crystal & space group & functional & ΔEf [eV/atom] \\
\hline
Pd6Hg2B & Fm-3m & r2SCAN & -0.30 \\
MoGaGe & P3_212 & r2SCAN & -0.14 \\